Simulation summary

LaRhP (P63/mmc) / SevenNet-0 (machine-learned potential) / c44 20.69 GPa / Poisson's ratio (Voigt–Reuss–Hill average) 0.418 / polycrystalline longitudinal sound velocity 4.502 km/s / transverse elastic wave velocity in the polycrystal 1.692 km/s / elastic Debye temperature θ_D 208.6 K
Cs2NaScH6 (Fm-3m, cubic) / DFT-LDA / c44 21.45 GPa / Poisson's ratio (Voigt–Reuss–Hill average) 0.214 / polycrystalline longitudinal sound velocity 3.690 km/s / transverse elastic wave velocity in the polycrystal 2.225 km/s / elastic Debye temperature θ_D 287.8 K
Sc2Zr3N4 (P-3m1) / PET-OMAD-S (machine-learned potential) (remark: doubtful: the cell is unstable against strain in DFT) / c44 75.77 GPa / Poisson's ratio (Voigt–Reuss–Hill average) 0.271 / polycrystalline longitudinal sound velocity 7.244 km/s / transverse elastic wave velocity in the polycrystal 4.061 km/s / elastic Debye temperature θ_D 574.9 K
InSiTe3 (R-3) / rVV10 / c44 7.54 GPa / maximum zone-centre vibrational frequency of the computational cell 449.7 cm^-1 / Poisson's ratio (Voigt–Reuss–Hill average) 0.290
ScPdCoIn (F-43m, cubic) / HSE06 hybrid DFT / c44 81.16 GPa / maximum site-projected spin moment 1.847 Bohr magnetons / Poisson's ratio (Voigt–Reuss–Hill average) 0.274 / polycrystalline longitudinal sound velocity 4.899 km/s / transverse elastic wave velocity in the polycrystal 2.734 km/s / elastic Debye temperature θ_D 352.9 K
CsBrF2 (R-3m, rhombohedral) / PET-MAD-S 1.6 (machine-learned potential) / c44 11.55 GPa / Poisson's ratio (Voigt–Reuss–Hill average) 0.285 / polycrystalline longitudinal sound velocity 2.655 km/s / transverse elastic wave velocity in the polycrystal 1.456 km/s / elastic Debye temperature θ_D 168.6 K
CaAuAgIn (F-43m) / HSE06 hybrid DFT / c44 23.71 GPa / Poisson's ratio (Voigt–Reuss–Hill average) 0.363 / polycrystalline longitudinal sound velocity 3.117 km/s / transverse elastic wave velocity in the polycrystal 1.446 km/s / elastic Debye temperature θ_D 173.7 K
SrRh2SiAs (I4mm) / PET-OMAD-S (machine-learned potential) / c44 69.03 GPa / Poisson's ratio (Voigt–Reuss–Hill average) 0.240 / polycrystalline longitudinal sound velocity 4.902 km/s / transverse elastic wave velocity in the polycrystal 2.869 km/s / elastic Debye temperature θ_D 362.7 K
ordered HgSn0.5Si0.5As2 (I-4, tetragonal) / DFT (PBEsol) / c44 36.35 GPa / Poisson's ratio (Voigt–Reuss–Hill average) 0.307 / polycrystalline longitudinal sound velocity 3.764 km/s / transverse elastic wave velocity in the polycrystal 1.986 km/s / elastic Debye temperature θ_D 223.4 K
Hf3MoCN3 (Pm-3m, cubic) / DFT (PBEsol) / c44 132.4 GPa / maximum site-projected spin moment 0.555 Bohr magnetons / Poisson's ratio (Voigt–Reuss–Hill average) 0.258 / polycrystalline longitudinal sound velocity 6.314 km/s / transverse elastic wave velocity in the polycrystal 3.607 km/s / elastic Debye temperature θ_D 532.4 K
MgYLu2O (P4/mmm, tetragonal) / MACE-MPA-0 (machine-learned potential) / c44 54.50 GPa / Poisson's ratio (Voigt–Reuss–Hill average) 0.291 / polycrystalline longitudinal sound velocity 4.285 km/s / transverse elastic wave velocity in the polycrystal 2.326 km/s / elastic Debye temperature θ_D 276.3 K
AuNiS2 (R-3m, rhombohedral) / SevenNet-l3i5 (machine-learned potential) / c44 13.32 GPa / Poisson's ratio (Voigt–Reuss–Hill average) 0.393 / polycrystalline longitudinal sound velocity 4.147 km/s / transverse elastic wave velocity in the polycrystal 1.743 km/s / elastic Debye temperature θ_D 225.7 K
ordered Hf0.5Zr0.5IrAs (P-4m2, tetragonal) / DFT (PBEsol) / c44 72.74 GPa / Poisson's ratio (Voigt–Reuss–Hill average) 0.336 / polycrystalline longitudinal sound velocity 4.651 km/s / transverse elastic wave velocity in the polycrystal 2.312 km/s / elastic Debye temperature θ_D 291.0 K
Pd2NiGe4 (R-3m, rhombohedral) / MACE-MPA-0 (machine-learned potential) / c44 47.13 GPa / Poisson's ratio (Voigt–Reuss–Hill average) 0.363 / polycrystalline longitudinal sound velocity 4.301 km/s / transverse elastic wave velocity in the polycrystal 1.996 km/s / elastic Debye temperature θ_D 261.8 K
Hg3Zn3S2Te4 (P3m1, trigonal) / DFT (PBEsol) / c44 15.03 GPa / Poisson's ratio (Voigt–Reuss–Hill average) 0.346 / polycrystalline longitudinal sound velocity 3.255 km/s / transverse elastic wave velocity in the polycrystal 1.579 km/s / elastic Debye temperature θ_D 173.8 K
BaCa4Cd (P4/mmm) / PET-OMAD-S (machine-learned potential) / c44 14.26 GPa / Poisson's ratio (Voigt–Reuss–Hill average) 0.255 / polycrystalline longitudinal sound velocity 3.304 km/s / transverse elastic wave velocity in the polycrystal 1.895 km/s / elastic Debye temperature θ_D 185.7 K